Nb4Mn4Ru4Al3Ga [P-43m]
functional: r2SCAN
theoretical E_gap: 0.00 eV

Fe5Pt2PdNi2 [Pmmm, No. 47]
functional: PET-OMat-S (machine-learned potential)
min. optical phonon freq. at Γ (imag. as negative): 49.16 cm^-1